Computed values

According to PBE+D3(BJ), a neutral P-on-B antisite in AlB2P3 (space group Cmc21) (72-atom cell, from the pure elements) (remark: doubtful: it includes the strain energy of another functional's geometry) has an E<sub>f</sub> of 2.5 eV.
At the PBEsol level, a neutral S-on-Ge antisite in a sheet of GeS (32-atom cell, Ge-rich) (remark: doubtful: it includes the strain energy of another functional's geometry) shows an E<sub>f</sub> of 2.1 eV.
At the MACE-MPA-0 (machine-learned potential) level, neutral V<sub>C</sub> in Zr<sub>2</sub>CO (space group R-3m) (28-site supercell, all Δμ = 0 relative to the elemental phases) shows an E<sub>f</sub> of 2.6 eV.
According to PBE, neutral V<sub>W</sub> in Ta-W compound Ta<sub>2</sub>W (space group P4/mmm) (supercell size: 24 atoms, chemical potential limit: W-rich) has an E<sub>f</sub> of 3.0 eV.
According to PW91, neutral S<sub>Mo</sub> in a sheet of molybdenum sulfide MoS<sub>2</sub> (biaxial ε<sub>∥</sub> = +1.5%, cell size 36 atoms, S-rich chemical potentials) (remark: doubtful: it includes the strain energy of another functional's geometry) has an E<sub>f</sub> of 3.7 eV.
At the PBEsol level, neutral Se<sub>S</sub> (site 2 of 3) in a sheet of SnSSe (27-site supercell, all Δμ = 0 relative to the elemental phases) shows an E<sub>f</sub> of 0.2 eV.
According to vdW-DF-C09, neutral V<sub>Nb</sub> in Nb<sub>2</sub>CAs MAX phase (32-site supercell, all Δμ = 0 relative to the elemental phases) (remark: doubtful: it includes the strain energy of another functional's geometry) has an E<sub>f</sub> of 3.6 eV.
At the LAK level, neutral N<sub>i</sub> in Ta<sub>6</sub>C<sub>2</sub>N (space group P312) (27-site supercell, all Δμ = 0 relative to the elemental phases) (remark: doubtful: it includes the strain energy of another functional's geometry) shows an E<sub>f</sub> of -0.3 eV.
According to PBE, a neutral Rh vacancy in RhO2 (space group P42/mnm) (24-atom cell, O-rich) (remark: doubtful: it includes the strain energy of another functional's geometry) has an E<sub>f</sub> of 2.2 eV.
According to LAK, neutral Zn<sub>Hg</sub> (next to 1 S and 3 Se) in Hg<sub>2</sub>Zn<sub>2</sub>S<sub>3</sub>Se (space group P3m1) (32-site supercell, all Δμ = 0 relative to the elemental phases) (remark: doubtful: it includes the strain energy of another functional's geometry) has an E<sub>f</sub> of -2.3 eV.
According to PET-OMat-S (machine-learned potential), a neutral Sn vacancy (site 3 of 3) in SnSiC2 (space group P3m1) (36-atom cell, from the pure elements) has an E<sub>f</sub> of 5.3 eV.
At the LDA level, neutral V<sub>P</sub> in BP (space group I-4m2) ((001) biaxial strain ε = +1.6%, 32-atom cell, P-rich limit) (remark: doubtful: it includes the strain energy of another functional's geometry) shows an E<sub>f</sub> of 6.1 eV.
According to rSCAN, neutral V<sub>Al</sub> in scandium indium aluminum nitride ScInAlN<sub>3</sub> (space group P3m1) (24-site supercell, all Δμ = 0 relative to the elemental phases) (remark: doubtful: it includes the strain energy of another functional's geometry) has an E<sub>f</sub> of 7.7 eV.
At the r²SCAN level, neutral V<sub>C</sub> in Zr<sub>2</sub>CN (space group P4/mmm) (32-site supercell, all Δμ = 0 relative to the elemental phases) shows an E<sub>f</sub> of 1.6 eV.
According to PBEsol, neutral V<sub>Ta</sub> (site 1 of 2) in tantalum niobium phosphide TaNb<sub>2</sub>P<sub>3</sub> (space group Cm) (36-site supercell, all Δμ = 0 relative to the elemental phases) (remark: doubtful) has an E<sub>f</sub> of 4.4 eV.
At the WC level, neutral V<sub>Si</sub> (site 7 of 8) in GeSi<sub>4</sub> (space group R3m) (supercell size: 30 atoms, chemical potential limit: Ge-rich) (remark: doubtful: it includes the strain energy of another functional's geometry) shows an E<sub>f</sub> of 3.4 eV.
At the RPBE level, neutral V<sub>O</sub> (4-fold site) in strontium iridium oxide SrIrO<sub>3</sub> (space group Cmcm) (30-site supercell, all Δμ = 0 relative to the elemental phases) (remark: doubtful: it includes the strain energy of another functional's geometry) shows an E<sub>f</sub> of 3.4 eV.
At the PET-OMAD-S (machine-learned potential) level, a neutral Zn interstitial in Zn4GeSiO8 (space group I-4) (28-atom cell, from the pure elements) shows an E<sub>f</sub> of 3.3 eV.
According to PBEsol, a neutral O interstitial in IrPtPd2Si4 (space group Pm) (32-atom cell, from the pure elements) has an E<sub>f</sub> of -1.0 eV.
According to r2SCAN+D3(BJ), neutral V<sub>O</sub> (4-fold site) in strontium titanium tin oxide Sr<sub>2</sub>TiSnO<sub>6</sub> (space group I4/m) (30-site supercell, all Δμ = 0 relative to the elemental phases) (remark: doubtful: it includes the strain energy of another functional's geometry) has an E<sub>f</sub> of 4.4 eV.
At the PBEsol level, neutral V<sub>Al</sub> in Ir-Al compound Ir<sub>3</sub>Al (space group Pm-3m) (supercell size: 32 atoms, chemical potential limit: Ir-rich) shows an E<sub>f</sub> of 2.6 eV.
At the PBEsol level, neutral V<sub>As</sub> in CuAu-ordered Ga<sub>2</sub>PAs (32-site supercell, all Δμ = 0 relative to the elemental phases) shows an E<sub>f</sub> of 3.1 eV.
According to SevenNet-0 (machine-learned potential), neutral V<sub>In</sub> (site 2 of 2) in indium gallium aluminum antimonide In<sub>2</sub>Ga<sub>3</sub>AlSb<sub>6</sub> (space group P3m1) (36-site supercell, all Δμ = 0 relative to the elemental phases) has an E<sub>f</sub> of 1.1 eV.
At the r²SCAN level, a neutral Sn-on-Se antisite (site 1 of 2) in SnPb5S4Se2 (space group P2/m) (24-atom cell, from the pure elements) shows an E<sub>f</sub> of 2.7 eV.